Simulation summary

PBEsol on rescaled r²SCAN geometries predicts that the Cl$_\text{i}$ defect in rhodium silicide (RhSi) (Pnma, orthorhombic) (a further low-energy defect structure, host Si dislodged to an off-lattice position by Cl taking its site, 6 Rh and 1 Si around the Cl atom, which lies 0.48 Å from the closest ideal Si site) (remark: not checked against measurements) has a relative energy (above r2SCAN's most stable site, which has Cl next to 4 Rh and 3 Si, host Si displaced off the lattice sites; without zero-point energy) of 0.29 eV. r²SCAN+rVV10 on rescaled r²SCAN geometries predicts that the He$_\text{i}$ defect in titanium aluminide (TiAl) (P4/mmm, tetragonal) (other low-energy He position, 2 Ti + 2 Al coordination, distance to nearest ideal Ti site 1.57 Å) (remark: not checked against measurements; run without spin, though r2SCAN would give the crystal moments) has a relative energy (above r2SCAN's most stable site, which has He next to 1 Ti and 4 Al; without zero-point energy) of 0.07 eV. PBEsol on rescaled r²SCAN geometries predicts that the S$_\text{i}$ defect in dimolybdenum carbide (Mo$_2$C) (Pbcn, orthorhombic) (another low-energy site, S takes the site of one C and kicks it out, S with 6 Mo neighbors and 0.06 Å from the nearest ideal C site, host C off-lattice) (remark: not checked against measurements; the lowest interstitial has a host atom off its site, which may take a high barrier to reach) has a relative energy (above r2SCAN's most stable site, which has S next to 6 Mo, host C displaced off the lattice sites; without zero-point energy) of 0.05 eV. PBEsol on rescaled r²SCAN geometries predicts that the O$_\text{i}$ defect in cobalt disilicide (CoSi$_2$) (Fm$\bar{3}$m, cubic) (another low-energy site, O next to 2 Si, host Co displaced off lattice sites, 1.08 Å from the nearest ideal Co site) (remark: not checked against measurements) has a relative energy (above r2SCAN's most stable site, which has O next to 2 Si, host Co displaced off the lattice sites; without zero-point energy) of 0.04 eV. RPBE on rescaled r²SCAN geometries predicts that the C$_\text{i}$ defect in titanium disilicide (TiSi$_2$) (Cmcm, orthorhombic) (another low-energy site, C coordinated by 3 Si and 2 Ti, 1.77 Å from the closest ideal Ti lattice site) (remark: not checked against measurements) has a relative energy (above r2SCAN's most stable site, which has C next to 3 Si and 2 Ti; without zero-point energy) of 0.11 eV. r²SCAN+rVV10 on rescaled r²SCAN geometries predicts that the S$_\text{i}$ defect in tantalum mononitride (TaN) (P$\bar{6}$2m, hexagonal) (a further low-energy defect structure, host N dislodged to an off-lattice position by S taking its site, 5 Ta and 3 N around the S atom, which lies 0.20 Å from the closest ideal N site) (remark: not checked against measurements; the small cell strains the interstitial, raising its energy) has a relative energy (above r2SCAN's most stable site, which has S next to 5 Ta and 6 N, host N displaced off the lattice sites; without zero-point energy) of 0.01 eV.